Calculated properties

crystal & space group & case & method & result & observed \\
\hline
BiPd$_2$As & P$\bar{6}$m2 & - & PBE & θ$_D$ from elastic constants 143.8 K & - \\
Ni & Fm-3m & - & PBE & magnetization M 0.64 μ_B/atom & saturation moment per atom = 0.6 μB (bulk value) \\
MgTl$_3$ & P6$_3$/mmc & - & LDA & mean atomic volume 25.2 Å³/atom & - \\
Al2PAs & R3m & at 1 GPa & HSE06@PBE & calculated smallest valence-to-conduction band gap at the same k-point 2.953 eV & - \\
PSbO$_4$ & Cmmm & - & PBEsol & density of states N(E) averaged over approximately E$_F$ ± 0.2 eV 0.068 states/eV per atom; Voigt–Reuss–Hill shear modulus 71.19 GPa; E$_{VRH}$ 189.1 GPa & - \\
Bi$_2$MnSe$_4$ & C2/m & - & HSE06 & calculated energy band gap 1.18 eV & - \\
Fe$_2$Zr$_2$AsI & R3m & - & GW (G0W0 from PBE) & calculated smallest valence-to-conduction band gap at the same k-point 0.245 eV & - \\
hexagonal Co2Ge & P63/mmc & at 10 GPa & LDA & density of states N(E) averaged over approximately E$_F$ ± 0.2 eV 1.018 states/eV per atom & - \\
InCoO3 & Pm-3m & - & revPBE & density of states N(E) averaged over approximately E$_F$ ± 0.2 eV 0.737 states/eV per atom; DOS spin polarization near E$_F$ -67.95 %; maximum local spin moment 1.089 Bohr magnetons & - \\
Au2PdAg & F-43m & - & PBE & density of states N(E) averaged over approximately E$_F$ ± 0.2 eV 0.303 states/eV per atom; ⟨v$_F$⟩ 9.003 10⁵ m/s & - \\
ordered Sn$_{0.25}$Si$_{0.75}$O$_2$ & P$\bar{4}$m2 & - & r2SCAN & theoretical density 2.369 g/cc; mean nearest-neighbour distance 1.629 Å; unit-cell parameter a 5.410 Å; lattice constant c 7.925 Å; mean distance between the tin site and the 4 closest atoms 1.890 Å & - \\
SnGaMn$_6$ & P$\bar{6}$m2 & - & MACE-MPA-0 (machine-learned potential) & single-crystal elastic constant C44 44.85 GPa & - \\
PbSi$_4$C$_5$ & I$\bar{4}$ & - & PBE+D3(BJ) & average electron effective mass 0.35 m0 & - \\
Si3C & P-4m2 & - & GFN1-xTB (tight binding) & mean atomic volume 16.0 Å³/atom & - \\
SbFeCTe & Pmn21 & - & PBE & magnetization M 0.00 μ_B/atom & - \\
ordered Ga$_{0.5}$Al$_{0.5}$As$_{0.5}$Sb$_{0.5}$ & R3m & - & HSE06@PBE & calculated smallest valence-to-conduction band gap at the same k-point 1.027 eV & - \\